Computed values

Compound	Space group	System	Theory	Result
tetragonal In2Cd2AuRh	No. 123	-	OFR2	theoretical band gap 0.00 eV
monoclinic SnGe2Si3N8	No. 6	-	DFT-r2SCAN	volume 12.0 Å³ per atom
ScHfTaO6	P-31c	-1.5% biaxial strain in the (0001) plane	DFT (LDA)	theoretical smallest direct gap 3.658 eV
InS2	P-3m1	-	rev-vdW-DF2	volume 21.2 Å³ per atom